According to r2SCAN, a neutral As vacancy (next to 1 Ga and 3 In) in In5Ga2P4As3 in Cm (42-atom cell) has an average nearest-neighbor outward relaxation at the defect site of -0.232 Å and a largest displacement of a host atom of 0.735 Å.